Computed values

crystal & space group & method & remark & polycrystalline shear wave velocity [km/s] & Debye temperature ΘD from the average sound velocity [K] \\
\hline
cubic Rh4ScY3Te4 & P-43m, #215 & MACE-MPA-0+D3(BJ) (machine-learned potential) & - & 2.404 & 287.3 \\
orthorhombic Zn6Mg2CaSr7 & Fmm2, #42 & MACE-MPA-0 (machine-learned potential) & - & 2.121 & 222.3 \\
rhombohedral GaAl3Mn3YO12 & R-3, #148 & SevenNet-0 (machine-learned potential) & not the ground state & 4.485 & 695.3 \\
orthorhombic NiPtZr2 & Pmn2_1, #31 & PBEsol & - & 2.018 & 261.2 \\
tetragonal AuAg5Pd2Hf4 & I4mm, #107 & MACE-MPA-0 (machine-learned potential) & - & 1.539 & 196.8 \\
monoclinic Sr2BaTe3 & C2/c, #15 & PBEsol & - & 1.991 & 195.8 \\
monoclinic Bi3Cs3S3TeSe2 & Cm, #8 & MACE-MPA-0 (machine-learned potential) & - & 1.674 & 170.6 \\
orthorhombic Mo10NbTa3Ti2 & Pmmm, #47 & MACE-MPA-0 (machine-learned potential) & - & 2.688 & 354.7 \\
TiMn7In & Imm2 & MACE-MPA-0 (machine-learned potential) & doubtful: it relaxed to a cell whose proportions differ from the given one's by over 8% & 2.636 & 377.4 \\
tetragonal Ru4Ba4AsP3F4 & I4mm, #107 & PET-MAD-S 1.6 (machine-learned potential) & - & 2.555 & 312.3 \\
tetragonal AlInTiHf & I4/mmm, #139 & r2SCAN & - & 2.783 & 346.8 \\
triclinic La4Se3S5 & P1, #1 & MACE-MPA-0 (machine-learned potential) & - & 2.524 & 289.3 \\
SrCaB4C4 & I422 & PET-OMat-S (machine-learned potential) & - & 5.160 & 755.3 \\
triclinic CoZn3Te4O12 & P-1, #2 & r2SCAN & - & 2.712 & 390.4 \\
orthorhombic ZnCuBa2 & Amm2, #38 & PBEsol & - & 1.186 & 124.6 \\
rhombohedral MnY2Se3S & R-3m, #166 & PET-OMat-S (machine-learned potential) & - & 2.047 & 228.6 \\
triclinic Ag2NiCo2Rh & P1, #1 & PET-OMat-S (machine-learned potential) & - & 2.245 & 312.5 \\
Ti5TaCo4 & P4/mmm & PBEsol & - & 2.641 & 371.2 \\
tetragonal RuRbCsCl4Br2 & I-4m2, #119 & MACE-MPA-0 (machine-learned potential) & - & 1.113 & 114.8 \\
monoclinic Zn4Mg4TeSe7 & Pm, #6 & PET-OMat-S+D3(BJ) (machine-learned potential) & - & 2.092 & 239.3 \\
monoclinic Ni2Pd2Pt2Fe4CoMn & Pm, #6 & MACE-MPA-0 (machine-learned potential) & - & 2.415 & 340.3 \\
Pd4Pt2CoAl2 & Cm & PET-OMat-S (machine-learned potential) & - & 2.074 & 285.0 \\
Cd4Sn2Se3S5 & Pm & PET-MAD-S 1.6 (machine-learned potential) & - & 1.679 & 184.2 \\
monoclinic Sn6Ru5Fe & C2/m, #12 & PET-OMat-S (machine-learned potential) & - & 2.669 & 327.6 \\